Computed values

Q: What does PET-OMat-S (machine-learned potential) give for Fe₃Os₂RuTa₃Zn₃ [Imm2]?
A: The mean atomic volume is 14.2 Å³/atom.

Task: estimate the SevenNet-l3i5 (machine-learned potential) result for Ag₂F₅OSb [Imm2].
Answer: mean atomic volume 19.9 Å³/atom

Q: What does DFT-PBEsol give for InV₂ [I4/mmm]?
A: The mean atomic volume is 15.5 Å³/atom.

Task: estimate the TM result for CuNb [P6₃/mmc].
Answer: mean atomic volume 16.1 Å³/atom